Compound, Space group, System, Theory, Theoretical Eg [eV]
Mg3Cd, P63/mmc, "(0001) surface, 10.2 Å film", PBE, 0.00
Cs2PtBr6, -, "film, in (110) orientation,, slab thickness of about 8 Å, indexed in the ordered cell, Br atoms nearest the surface replaced with F", HSE06@PBE, 2.93